{"formula": "chalcopyrite BeSnAs2", "sg": "I-42d", "case": "gap: HSE06, wavelength: 1550, thickness: 500", "xc": "r²SCAN with independent particles and HSE06's gap, at long wavelengths", "static refractive index in the independent-particle approximation": 3.30, "zero-frequency birefringence at the independent-particle level": 0.151}
{"formula": "YAgCdP2", "sg": "P3m1", "case": "gap: HSE06, wavelength: 589, thickness: 500", "xc": "r²SCAN with independent particles and HSE06's gap, at long wavelengths", "static refractive index in the independent-particle approximation": 3.57, "zero-frequency birefringence at the independent-particle level": 0.054}